Simulation summary

formula & symmetry & theory & volume [Å³/atom] \\
\hline
trigonal C2 Hf1 Nb2 & P-3m1 & r2SCAN & 13.6 \\